Computed values

| crystal | symmetry | method | ε_2^inter(3 eV) | ε_2^inter(5 eV) |
|---|---|---|---|---|
| Ti6Pb2O | P-3m1, trigonal | r2SCAN meta-GGA | 12 | 11 |